Calculated properties

[r2SCAN] PtCu3 [Pm-3m], +3% uniaxial strain along [110]: mean density of states in a window of roughly ±0.2 eV centred on E_F = 0.433 states/eV per atom, average band velocity magnitude at E_F = 6.101 10⁵ m/s, E_strained − E_unstrained = 5.273 meV atom⁻¹, stress along the uniaxial loading direction (positive for tension) = 4.207 GPa